Calculated properties

LAK predicts that BaBi2O4 in Fd-3m has a mean electron mass of 0.42 electron masses.